Computed values

Task: estimate the transition-state theory on r2SCAN+rVV10 result for the reaction [C6H4N3]* + HfCl4 → Cl* + [C6H4N3]HfCl3 at a full inhibitor layer of benzotriazole (bound by benzotriazole + NH2* → C6H4N3* + NH3; 3.4 per nm²), less one molecule per cell, on a-Si3N4 with 4.3 NH2/nm² and 4.3 NH/nm² (1.16 nm² cell, gas at 10 Pa) (remark: not checked against measurements; an unconfirmed saddle; its edge-sharing tetrahedra may be unusually reactive; one patch of a glass that a learned potential made; the slab has a lower form; with estimated vibrations).
Answer: activation energy for reaction out of the adsorbed state from the Arrhenius equation at 250 °C 0.79 eV, log10 of the forward prefactor in s⁻¹ at 250 °C, with the adsorbed state as the initial state 13.1, log10[k(250 °C)/s⁻¹] for the adsorbed precursor state reacting 5.5, log10 of the backward rate constant (s⁻¹) at 250 °C 9.3 and log10 of the probability of reaction per gas-surface collision at 250 °C -1.2

Q: What does transition-state theory on r2SCAN+rVV10 give for the reaction O-H* + MoO2Cl2 → O-MoO2Cl* + HCl at a full inhibitor layer of acetic acid (bound by AcOH + OH* → C2H3O2* + H2O; 3.4 per nm²) on amorphous SiO2 with 4.1×10¹⁴ OH/cm² (1.45 nm² cell, gas at 10 Pa) (remark: not checked against measurements; one patch of a glass that a learned potential made; the slab has a lower form; with estimated vibrations)?
A: The activation energy for reaction out of the adsorbed state from the Arrhenius equation at 400 °C is 1.36 eV, the log10 of the forward prefactor in s⁻¹ at 400 °C, with the adsorbed state as the initial state is 13.2, the log10[k(400 °C)/s⁻¹] for the adsorbed precursor state reacting is 3.0, the log10 of the backward rate constant (s⁻¹) at 400 °C is 8.3, the Arrhenius activation energy for product desorption into the gas phase at 400 °C is 0.36 eV and the log10 of the product desorption prefactor in s⁻¹ (400 °C) is 15.6.

Task: estimate the transition-state theory on optB88-vdW//r2SCAN+rVV10 result for the reaction MoCl5 → MoCl4* + Cl* at a full inhibitor layer of (dimethylamino)trimethylsilane (bound by SiMe3(NMe2) → SiC5H14N* + ½ H2; 1.9 per nm²), less one molecule per cell, on clean Ru(0001) (1.57 nm² cell, gas at 10 Pa) (remark: not checked against measurements; its electronic state is in doubt; with estimated vibrations).
Answer: activation energy for reaction out of the adsorbed state from the Arrhenius equation at 400 °C 0.49 eV, log10[k(400 °C)/s⁻¹] for the adsorbed precursor state reacting 9.5 and log10(r_fwd / s⁻¹) per site at 400 °C, reverse reaction neglected 4.1

Q: What does transition-state theory on r2SCAN+rVV10 give for the reaction Ru(chd)(CO)3 → Ru(CO)3* + chd* (Ru(chd)(CO)3 = tricarbonyl(1,3-cyclohexadiene)ruthenium) on clean Mo(110) (1.12 nm² cell, gas at 10 Pa) (remark: this method missed its lab check on sticking probabilities; from a constrained structure, not a true saddle; with estimated vibrations)?
A: The activation energy for reaction out of the adsorbed state from the Arrhenius equation at 250 °C is 0.94 eV, the log10 of the forward prefactor in s⁻¹ at 250 °C, with the adsorbed state as the initial state is 13.1, the log10[k(250 °C)/s⁻¹] for the adsorbed precursor state reacting is 4.0, the log10 of the backward rate constant (s⁻¹) at 250 °C is -1.9 and the log10 of the probability of reaction per gas-surface collision at 250 °C is 0.0.

Task: estimate the transition-state theory on optB88-vdW//r2SCAN+rVV10 result for the reaction Mo(CO)6 → Mo(CO)5* + CO* at a full inhibitor layer of 3-hexyne (bound by hexyne → C6H9* + ½ H2; 3.4 per nm²) on clean W(110) (1.48 nm² cell, gas at 10 Pa) (remark: not checked against measurements; a structure isn't fully relaxed; from a constrained structure, not a true saddle; with estimated vibrations).
Answer: activation energy for reaction out of the adsorbed state from the Arrhenius equation at 250 °C 2.62 eV, log10[k(250 °C)/s⁻¹] for the adsorbed precursor state reacting -15.3 and log10(r_fwd / s⁻¹) per site at 250 °C, reverse reaction neglected -23.4

Q: What does transition-state theory on optB88-vdW//r2SCAN+rVV10 give for the reaction Hf(NMe2)4 → HfC8H24N4(H)* (in which the surface's O-H bond parts, with what it took from the surface in brackets; Hf(NMe2)4 = tetrakis(dimethylamido)hafnium) at a full inhibitor layer of trimethoxy(phenyl)silane (bound by SiPh(OMe)3 + H* → SiC8H11O2* + CH4O; 2.5 per nm²) on amorphous HfO2 with 6.7×10¹⁴ OH/cm² (1.19 nm² cell, gas at 10 Pa) (remark: not checked against measurements; a surface atom is drawn up, over an unknown barrier; an unconfirmed saddle; one patch of a glass that a learned potential made; with estimated vibrations)?
A: The activation energy for reaction out of the adsorbed state from the Arrhenius equation at 250 °C is 1.66 eV, the log10[k(250 °C)/s⁻¹] for the adsorbed precursor state reacting is -6.1 and the log10(r_fwd / s⁻¹) per site at 250 °C, reverse reaction neglected is -13.6.

Q: What does transition-state theory on optB88-vdW//r2SCAN+rVV10 give for the reaction [C4H9O3P]H* + MoO2Cl2 → [C4H9O3P]MoO2Cl* + HCl at a full inhibitor layer of butylphosphonic acid (bound by BuPO3H2 → PC4H10O3* + ½ H2; 5.6 per nm²), less one molecule per cell, on bare TiN(100) surface (1.78 nm² cell, gas at 10 Pa) (remark: not checked against measurements; from a constrained structure, not a true saddle; the adsorbed precursor is ionized, so this holds only at about one per cell; the top may be a constrained point on the way into the layer; with estimated vibrations)?
A: The activation energy for reaction out of the adsorbed state from the Arrhenius equation at 400 °C is 0.73 eV and the log10[k(400 °C)/s⁻¹] for the adsorbed precursor state reacting is 5.5.

Q: What does transition-state theory on r2SCAN+rVV10 give for the reaction C4H12NOSi* + H2 → C4H13NOSi + H* at a full inhibitor layer of bis(dimethylamino)dimethylsilane (bound by SiMe2(NMe2)2 + H* → SiC4H12N* + C2H7N; 1.8 per nm²) on amorphous Al2O3 with 7.2×10¹⁴ OH/cm² (1.11 nm² cell, gas at 10 Pa) (remark: this method missed its lab check on layers' densities and losses; an unconfirmed saddle; one patch of a glass that a learned potential made; the slab has a lower form; with estimated vibrations)?
A: The activation energy for reaction out of the adsorbed state from the Arrhenius equation at 250 °C is 1.93 eV, the log10 of the forward prefactor in s⁻¹ at 250 °C, with the adsorbed state as the initial state is 13.2, the log10[k(250 °C)/s⁻¹] for the adsorbed precursor state reacting is -5.4 and the log10 of the probability of reaction per gas-surface collision at 250 °C is -20.7.

Q: What does transition-state theory on r2SCAN+rVV10 give for the reaction C2H5O* + H2O → EtOH + OH* at a full inhibitor layer of ethanol (bound by EtOH → C2H5O* + ½ H2; 4.7 per nm²) on clean Cu(111) (1.48 nm² cell, gas at 10 Pa) (remark: this method missed its lab check on layers' densities and losses; includes a rearrangement of the surface)?
A: The activation energy for reaction out of the adsorbed state from the Arrhenius equation at 250 °C is 0.32 eV, the log10 of the forward prefactor in s⁻¹ at 250 °C, with the adsorbed state as the initial state is 13.7 and the log10[k(250 °C)/s⁻¹] for the adsorbed precursor state reacting is 10.5.